When a Zn atom (bonded to 5 O at 1.96 to 2.22 Å) in amorphous In-Ga-Zn-O (In:Ga:Zn = 2:1:2) (defect-free, quenched sample 2) is calculated with LAK on r2SCAN geometries (remark: such values missed their lab check; a learned potential made the glass), the quadrupole coupling C_Q of ⁶⁷Zn is 14.9 MHz.

We ran RPBE//rev-vdW-DF2 on the reaction MoOCl4* + B* → MoOCl3* + BCl* on Mo(110) (remark: this method puts whole depositions too far uphill) and found that its reaction energy (each species adsorbed separately) is -0.45 eV.

When an O atom (bonded to 1 Ga and 3 Zn; 2.78 Å from the defect) at an O vacancy holding two H (charge +2; as one H on metal and a hydroxyl; the missing O was bonded to 2 Ga and 1 Zn; nearest metals Ga at 1.7 Å, Ga at 2.1 Å, Zn at 2.2 Å, Zn at 3.3 Å and Zn at 3.5 Å) in amorphous Ga-Zn-O with Ga:Zn = 1:1 is calculated with LAK on r2SCAN geometries (remark: such values missed their lab check; a learned potential made the glass), the quadrupole coupling C_Q of ¹⁷O is -2.33 MHz.

We ran PBE0-D3(BJ)//ωB97X-D3(BJ) on the gas-phase dissociative ionization e⁻ + GeH3(iBu) → GeH2(iBu) + H⁺ + 2 e⁻ (remark: not checked against measurements) and found that its thermochemical threshold energy at 0 K is 17.07 eV.

We ran r2SCAN-D4/SMD//B3LYP-D4 with no outer waters on the aqueous conversion of [Ni(C5H7NO4)(H2O)3] (octahedral, triplet, ligand bound by 1 amine N and 2 carboxyl O) to [Ni(C5H7NO4)(H2O)4] (octahedral, triplet, ligand bound by 1 amine N and 1 carboxyl O) (balanced by liquid water; ligand, in any protonation state: L-glutamate) (remark: not checked against measurements) and found that its standard Gibbs energy change at 25 °C is 25.8 kJ/mol.

When Zr in place of one Ir atom 0.3 Å below the Al/Ir-terminated IrAl(110) surface is calculated with BEEF-vdW on rescaled rev-vdW-DF2 geometries (remark: the same calculation in rev-vdW-DF2 missed its lab check on pure metals), the substitution energy (Zr taken from solid Zr, Ir returned to solid Ir) is 0.32 eV and the segregation energy (from the like site 4.4 Å deep, negative if this site is favored) is -1.87 eV.

We ran HSE06 on r2SCAN+rVV10 geometries on polar orthorhombic (Pca21) HfO2 with Sn on 3.12% of the cation sites and uncompensated vacancies on 1.56% of the O sites (stress-free, one quasi-random Hf31SnO63 cell, uniform polarization reversal with oxygen crossing the cation planes, through Pbcm) and found that its computed band gap (at the transition state) is 4.07 eV.

When a molybdenum dopant on a magnesium site in rutile MgF$_2$ [P4$_2$/mnm] is calculated with DFT (r2SCAN) (remark: the spin is unsure), the local moment on the Mo atom (charge +2, in its PAW sphere) is 1.75 μB, the local moment on the Mo atom (charge +1, in its PAW sphere) is 2.65 μB, the local moment on the Mo atom (charge 0, in its PAW sphere) is 1.79 μB and the local moment on the Mo atom (charge -2, in its PAW sphere) is 3.46 μB.

We ran r2SCAN+rVV10//rev-vdW-DF2 on the reaction Ti(N(CH3)2)2Cl2* → Ti(CH3NCH2)(N(CH3)2)Cl2* + H* on N/Ti-terminated TiN(100) (remark: the same calculation in rev-vdW-DF2 missed its lab check; the barrier may be too low, as DFT didn't follow the whole path) and found that its activation barrier from the adsorbed reactant is 1.84 eV and its energy of the transition state relative to the gas-phase reactant is -2.09 eV.

We ran r2SCAN ΔSCF on Al on Hf's site next to interstitial H in monoclinic HfO2 [P21/c] (charge -2, atom: Al with 6 O at 1.84 to 2.23 Å, part of the defect) (remark: such values missed their lab check, which had only other elements) and found that its core-level Al 2p binding-energy shift (relative to Al on Hf's site at charge -1) is -0.41 eV, its initial-state part of the Al 2p shift (relative to Al on Hf's site at charge -1) is -0.40 eV and its final-state (screening) part of the Al 2p shift (relative to Al on Hf's site at charge -1) is -0.01 eV.

When an iron dopant on a gallium site in wurtzite GaN [P6$_3$mc] (charge -1, spin 2, about Cs symmetry, nucleus: Ga with 4 N at 1.90 to 1.96 Å, 3.19 Å from the atom with the most spin, mean of 2 alike) is calculated with PBEsol on HSE06 geometries (remark: not a gapped ground state in this method; the isotropic part lacks core polarization), the isotropic ⁶⁹Ga hyperfine coupling a is 5.88 MHz and the axial ⁶⁹Ga hyperfine coupling b (A∥ = a + 2b) is 0.56 MHz.

When adsorbed SiO on the Ni-terminated (100) surface of δ-Ni$_2$Si (axis convention b < a < c) is calculated with r2SCAN+rVV10//rev-vdW-DF2 (remark: the same calculation in rev-vdW-DF2 missed its lab check), the adsorption energy (negative if bound) is -2.93 eV and the formation energy (against H2O(g), SiH4(g) and H2(g)) is -1.17 eV.

When the reaction N-H* + GaEt3 → N-GaEt2* + C2H6 (first ligand exchange) on β-Si3N4(0001) with 6.0 NH2 and 6.0 NH per nm² (1.50 nm² cell) is calculated with ωB97M-V//r2SCAN+rVV10 with a CCSD(T) cluster correction (remark: r2SCAN+rVV10 missed its lab check on barriers), the activation barrier (from the adsorbed state) is 1.58 eV, the transition-state energy (relative to the separated reactants) is 0.31 eV, the reverse barrier (from the adsorbed products) is 1.61 eV and the overall barrier (largest rise from any state to a later one, desorption included) is 1.58 eV.

When solid Hf(C8H13O3)2(OiPr)2 (C8H13O3 has SMILES CC([O-])=CC(=O)OC(C)(C)C) (molecular crystal, space group C2/c, 2 formula units per primitive cell) is calculated with rev-vdW-DF2 (remark: this method missed its lab check on differences between like compounds), the change in zero-point energy on sublimation is -3.1 kJ/mol.

We ran HSE06 on r2SCAN geometries on a Ga atom (bonded to 4 O; 3.28 Å from the defect) at an O vacancy holding two H (charge +2; as one H on metal and a hydroxyl; the missing O was bonded to 1 In, 1 Ga and 1 Zn; nearest metals Zn at 1.9 Å, In at 2.1 Å, Ga at 2.7 Å, Zn at 3.4 Å and Zn at 3.4 Å) in a-InGaZnO$_4$ at a low density of 5.53 g/cm³ (remark: such values missed their lab check; a learned potential made the glass) and found that its quadrupole coupling C_Q of ⁷¹Ga is 16.9 MHz.

When an In atom (bonded to 6 O; 3.80 Å from the defect) at an O vacancy (charge 0; the missing O was bonded to 2 In and 2 Ga; nearest metals Ga at 1.5 Å, Ga at 1.7 Å, In at 2.3 Å, In at 2.4 Å and Ga at 3.4 Å) in amorphous In-Ga-Zn oxide (In:Ga:Zn = 4:1:1) is calculated with DFT (r2SCAN) (remark: such values missed their lab check, which had only other elements; a learned potential made the glass; the structure isn't a minimum in HSE06), the quadrupole coupling C_Q of ¹¹⁵In is -206 MHz and the field-gradient asymmetry η is 0.48.